Calculated properties

compound	space group	case	functional	remark	density of states within about 0.2 eV of the Fermi level [states/eV per atom]
NbWS3Se	P3m1	-2.4% biaxial strain in the (0001) plane	PBE+D3(BJ)	doubtful: the average over energy may be far from the value at the Fermi level itself, and can even change the other way	0.433